First-principles data

[GW (G0W0 from r²SCAN)] chalcopyrite CuGaS2: computed E_g = 1.7 eV [observed: band gap 2.4 eV (chalcopyrite, 300 K)]
[v2-sregTM] V5Pt (Cmmm): computed E_g = 0.0 eV
[AM05] MgTiZnPt (No. 216): computed E_g = 0.0 eV
[SCAN+rVV10] V2Pd (No. 227): computed E_g = 0.0 eV
[PBEsol0+SOC] CdZn3SiO6 (No. 160): computed E_g = 2.6 eV
[HISS] antiperovskite Sc3InN, [110] axis strained by -3.6%, remaining dimensions unchanged: computed E_g = 0.0 eV
[r²SCAN] BaSrSc2Se6 (No. 8), lattice parameters set to BaSrSc2Te6 values: computed E_g = 2.4 eV
[HSE12] Ta4GeSi (No. 97): computed E_g = 0.0 eV
[HSEsol] Zr2Nb2CN3 (No. 65): computed E_g = 0.0 eV
[HISS] Fe3PdB2 (Fmm2): computed E_g = 0.0 eV
[HISS] Ag2ZnSiS4 (I-4), on the lattice of Ag2ZnGeS4: computed E_g = 3.3 eV [observed: unstrained Ag2ZnSiS4 (monoclinic, Pc): band gap 3.28 eV (direct)]
[HSE] InAgAs2 (No. 10) (remark: doubtful: it relaxed to a cell whose proportions differ from the given one's by over 8%): computed E_g = 0.0 eV